First-principles data

Cs$_{3}$Ag$_{2}$I (cesium silver iodide) in P4/mmm by rev-vdW-DF2 (remark: without LO-TO splitting) -> maximum zone-center phonon frequency (no LO-TO splitting) 75 1/cm